α-cristobalite SiO2(101) with 4.9 single silanols per nm², band of the Si-O stretch of O bonded to Ge and Si (mixed with the Ge-O stretch of O bonded to Ge and Si; one mode per cell) at the reacting site after the step Ge-O-H* + Hf(NMe2)4 → Ge-O-Hf(NMe2)3* + HNMe2 (earlier: GeCl4 binds at O-H and loses Cl as HCl, then H2O replaces the grafted group's Cl with OH, releasing HCl (three times)), 1.6 nm² cell by r2SCAN+rVV10 (remark: the product may have lower forms) -> mean length of the stretching bonds 1.603 Å, Cartesian force constant between the bond's two atoms (along the bond) 28.2 eV/Å², share of the named motion in the band 47 %
bare molybdenum (110) substrate, band of the symmetric Mo-O stretch of O bonded to C and two Mo (mixed with the Mo-C stretch of C bonded to Co, three Mo and O; one mode per cell) at the reacting site after the step CoCp(CO)2 → Co(C5H5)(CO)* + CO*, 1.1 nm² supercell by rev-vdW-DF2 (remark: the product may have lower forms) -> mean length of the stretching bonds 2.190 Å
bare copper (100) substrate, band of the symmetric C-H stretch of CH3 bonded to Si (3 modes per cell) at the reacting site after the step SiMe3(NMe2) → SiMe3* + NMe2*, 1.0 nm² supercell by DFT (PBEsol) (remark: the product may have lower forms) -> mean length of the stretching bonds 1.107 Å
AlN(10-10) slab with a single H adsorbed on every top-layer N and a single NH2 on every top-layer Al, band of the Al-N stretch of NH2 bonded to Al and Hf (one mode per cell) at the reacting site before the step N-H* + N-Hf(NH2)3* → (N)2Hf(NH2)2* + NH3 (earlier: HfCl4 binds at N-H and loses Cl as HCl, then NH3 replaces the grafted group's Cl with NH2, releasing HCl (three times)), 0.9 nm² supercell by DFT (PBEsol) (remark: another conformer than in r2SCAN+rVV10) -> mean length of the stretching bonds 1.882 Å
Si(100)-(2×1), with one H on each dimer atom, band of the C-C stretch of CH bonded to two C and Hf (mixed with the bend of CH bonded to two C and Hf; the 2nd highest in wavenumber of 3 such; 5 modes per cell) at the reacting site after the step Si-H* + Hf(MeCp)2Me(OMe) → Si-Hf(MeCp)2(OMe)* + CH4, 1.2 nm² cell by r2SCAN+rVV10 (remark: the product may have lower forms) -> mean length of the stretching bonds 1.416 Å, Cartesian force constant between the bond's two atoms (along the bond) 29.0 eV/Å², share of the named motion in the band 65 %
hydroxylated α-Al2O3(0001), with 15.3 bridging OH per nm², band of the Al-O stretch of OH bonded to two Al (mixed with the bend of OH bonded to two Al; 2 modes per cell) at the reacting site after the step Ru(dmbd)(CO)3 → Ru(dmbd)(CO)2* + CO (dmbd = 2,3-dimethylbutadiene), 1.4 nm² cell by r2SCAN+rVV10 (remark: the product may have lower forms) -> mean length of the stretching bonds 1.816 Å, Cartesian force constant between the bond's two atoms (along the bond) 10.9 eV/Å²
bare hexagonal La2O3(0001), band of the C-H stretch of CH3 bonded to N (the 3rd highest in wavenumber of 3 such; one mode per cell) at the reacting site after the step SiMe3(NMe2) → SiMe3* + NMe2*, 1.2 nm² supercell by r2SCAN+rVV10 (remark: the product may have lower forms) -> mean length of the stretching bonds 1.124 Å, Cartesian force constant between the bond's two atoms (along the bond) 21.5 eV/Å²
bare ruthenium (0001) substrate, band of the antisymmetric C-H stretch of CH2 bonded to C and Ru (one mode per cell) at the reacting site after the step Pt(MeCp)Me3 → C9H15Pt* + H* (Pt(MeCp)Me3 dissociates at a C-H bond of the ring's methyl), 1.0 nm² supercell by DFT (PBEsol) (remark: the product may have lower forms) -> mean length of the stretching bonds 1.100 Å
Si0.5Ge0.5(100)-(2×1), with one H on each dimer atom, band of the C-H stretch of CH2 bonded to C and N (the higher in wavenumber of 2 such; 2 modes per cell) at the reacting site after the step Si-H* + Hf(NEtMe)4 → Si-Hf(NEtMe)3* + HNEtMe, 1.2 nm² cell by rev-vdW-DF2 (remark: one random arrangement of the alloy; the product may have lower forms) -> mean length of the stretching bonds 1.105 Å
hydroxylated monoclinic HfO2(-111), with 2.3 terminal OH and 2.3 bridging OH per nm², band of the antisymmetric S-O stretch of O bonded to Hf and S (one mode per cell) at the reacting site after the step OH* + MeSO3H → O3SMe* + H2O, 1.3 nm² cell by DFT (PBEsol) (remark: the product may have lower forms) -> mean length of the stretching bonds 1.488 Å
β-Si3N4(0001) with surface densities of 6.0 nm⁻² for NH2 and 6.0 nm⁻² for NH, band of the antisymmetric C-H stretch of CH2 bonded to C and N (mixed with the C-H stretch of CH3 bonded to N; 2 modes per cell) at the reacting site after the step N-Hf(NH2)(NEtMe)2* + NH3 → N-Hf(NH2)2(NEtMe)* + HNEtMe (earlier: Hf(NEtMe)4 binds at N-H and loses NEtMe as HNEtMe, then NH3 replaces the grafted group's NEtMe with NH2, releasing HNEtMe), 1.5 nm² supercell by DFT (PBEsol) (remark: the product may have lower forms) -> mean length of the stretching bonds 1.118 Å
TiN(111) with 1 ML O in the next-layer N positions and H on one third of the O, band of the O-H stretch of OH bonded to three Ti (one mode per cell) at the reacting site before the step O-H* + SiMe3(NMe2) → O-SiMe3* + HNMe2, 0.9 nm² supercell by r2SCAN+rVV10 (remark: an idealized termination) -> mean length of the stretching bonds 0.963 Å, Cartesian force constant between the bond's two atoms (along the bond) 49.0 eV/Å²